* Fe(SeO₃)F in P2₁/c: r2SCAN+U and HSE06 band center of the strongest IR absorption 580 cm^-1, intensity of the strongest IR band 1104 km/mol, infrared intensity sum 4735 km/mol, highest polar longitudinal optical phonon frequency 862 cm^-1
* InSb3S6 in P21/m: r2SCAN+rVV10 and r2SCAN band center of the strongest IR absorption 209 cm^-1, intensity of the strongest IR band 1021 km/mol, infrared intensity sum 5023 km/mol, highest polar longitudinal optical phonon frequency 340 cm^-1